Simulation summary

The reaction O-H* + O-Zr(NEt2)3* → (O)2Zr(NEt2)2* + HNEt2 (later ligand exchange; following O-H* + Zr(NEt2)4 → O-Zr(NEt2)3* + HNEt2; the grafted Zr is bonded to one O of the surface) on amorphous SiO$_{2}$ with 4.1 × 10¹⁴ OH groups/cm² (simulation box cross-sectional area: 1.45 nm2) was studied in r2SCAN+rVV10 (remark: one patch of a glass that a learned potential made), where its zero-point correction to the activation barrier equals -0.10 eV.